crystal & space group & system & functional & remark & computed minimum vertical band gap [eV] \\
\hline
MgAgAs-type hafnium nickel tin & - & -4.5% [111] uniaxial strain & DFT (LDA) & doubtful: the gap is so narrow that the bands may be crossed or inverted & 0.831 \\
InGaAl2O6 & Cm & biaxially strained by -1% in the (010) plane & DFT-PBEsol & - & 3.046 \\
Li2S & P42/mnm & - & GW (G0W0 from PBE) & - & 4.289 \\
MgH4ZnO4 & P2/m & +2.4% biaxial strain in (100), no Poisson relaxation & HSE06@PBE & - & 4.963 \\